Computed values

formula  symmetry  system  functional  remark  result
tetragonal RuO2 (ruthenia)  P42/mnm, No. 136  Cl at a vacancy trap on the O sublattice, Cl with 3 Ru and 5 O neighbors, incl. vacancy formation, μ_Cl from HCl with H2 released, μ_O from pure O  PBEsol on rescaled r2SCAN geometries  not checked against measurements; run without spin, though r2SCAN would give the crystal moments  solution energy without ZPE correction 3.68 eV; solution energy E_sol with r²SCAN ZPE 3.70 eV
hydrogen interstitial (H_i) in amorphous In-Si oxide with In:Si = 14:1  -  Fermi level at the conduction band minimum (CBM), statistics over 18 possible electron trap sites  r²SCAN  a learned potential made the glass; not checked against measurements  proportion of sites with a stable charge of +1 100 %
single sodium adatom on the clean (100) surface of silicon with a p(2×2) buckled-dimer reconstruction  -  -  transition-state theory on rev-vdW-DF2 with r2SCAN+rVV10's prefactor  the same calculation in r2SCAN+rVV10 missed its lab check on barriers; the search for paths was incomplete; probably depends on the cell's size  k_hop,2 per path, second-easiest direction (T = 25 °C) 1.5e+09 s⁻¹; k_hop,2 per path, second-easiest direction (T = 100 °C) 5.7e+09 s⁻¹; k_hop,2 per path, second-easiest direction (T = 250 °C) 2.7e+10 s⁻¹
B(OH)2-OSi(OH)3 + HF reaction in water (B–O cleavage, borosilicate glass cluster model)  -  microsolvated by 6 extra waters, 1 mol/L etchant, associative route  ωB97M-V/SMD//B3LYP-D4  this method missed its lab check  electronic energy of the post-reactive complex measured from the reactants at infinite separation -60.7 kJ mol⁻¹
elementary step MoOCl4(ads) + SiI3(ads) → MoOCl3(ads) + SiClI3(ads) on Mo/Si-terminated tetragonal MoSi2(110)  -  -  rev-vdW-DF2  close to its periodic image, so may depend on the cell's size  r(Mo···Cl) of the scissile bond in the transition structure 2.79 Å; Cl–Si distance in the transition state, forming bond 2.77 Å; imaginary frequency of the transition state (magnitude, rigid slab) 31 cm-1; net adsorbate charge at the transition state from Bader analysis -2.39 e; E_ZPE(TS) − E_ZPE(IS) 0.01 eV
α-Al2O3  R-3c  interstitial Si, charge +2, no free-carrier scattering, 1e20 defects/cm³, averaged over directions  PBEsol (partly with r2SCAN force constants) + T-matrix and Boltzmann transport  the same calculation in r2SCAN missed its lab check on dopants that give free carriers; the defect's scattering is probably a little low  phonon thermal conductivity at 300 K with mean free paths limited to 20 nm by boundary scattering 8.98 W m⁻¹ K⁻¹; phonon thermal conductivity at 300 K with mean free paths limited to 100 nm by boundary scattering 13.3 W m⁻¹ K⁻¹; phonon thermal conductivity at 300 K with mean free paths limited to 1000 nm by boundary scattering 19.5 W m⁻¹ K⁻¹
clean Ir(111)  -  band of the Ir-C stretch of CH3 bonded to Ir (one mode per cell) at the reacting site before the step Me* + H* → CH4 (earlier: CH4 dissociates at a bond to H), slab model with a cell area of 1.0 nm²  rev-vdW-DF2  -  average length of the stretching bonds 2.128 Å
monoclinic HfO2(001) on amorphous SiO2  -  O atom (bonded to 1 Al at 1.81 Å and 2 Hf at 2.16 to 2.33 Å; bonded to the added Al; 1.9 Å into the monoclinic HfO2 from the interface) at an O vacancy with 2 Al in place of 2 Hf beside it (charge 0; 1.3 Å into the monoclinic HfO2 from the interface) in a stack  PBEsol ΔSCF on HSE06 geometries  atoms' shifts narrowly missed their lab check; one small model of the interface  XPS binding-energy shift of O 1s from the same atom's defect-free value -0.10 eV; O 1s chemical shift due to initial-state effects, relative to the same atom in the defect-free system -0.23 eV; screening part of the defect-induced O 1s core-level shift (same atom, with vs. without the defect) 0.13 eV